Computed values

S-alloyed anatase TiO₂ with 1 S on the O sublattice per 16 formula units, stress-free, space group P1, the ideal anatase cell's axes a ≤ b
functional: PBEsol
remark: not checked against measurements; functionals give different space groups; includes local shifts around the defects
average polar displacement of Ti along a: 0.043 Å
b component of the average Ti polar displacement: 0.006 Å
average polar displacement of Ti along c: 0.001 Å

(Pb, Ta) co-doped rutile TiO₂ with 1 Pb and 2 Ta on Ti sites in 16 formula units, most stable of the configurations tested, unstressed P1 structure, axes as in ideal rutile with a ≤ b
functional: LDA
remark: not checked against measurements; the rutile cell can't hold a distortion that may lower it; undoped rutile TiO2 comes out much too soft; includes local shifts around the defects
average polar displacement of Ti along a: 0.024 Å
b component of the average Ti polar displacement: 0.018 Å
average polar displacement of Ti along c: 0.002 Å

rutile-structured TiO₂ with 1 indium substituted for titanium and 1 interstitially incorporated lithium per 16 formula units, most stable of the configurations tested, unstressed P1 structure, axes as in ideal rutile with a ≤ b
functional: LDA
remark: not checked against measurements; the rutile cell can't hold a distortion that may lower it; undoped rutile TiO2 comes out much too soft; includes local shifts around the defects
average polar displacement of Ti along a: 0.011 Å
b component of the average Ti polar displacement: 0.020 Å
average polar displacement of Ti along c: 0.013 Å
ionic polarisation (point-charge model, formal valences): 4.3 μC/cm²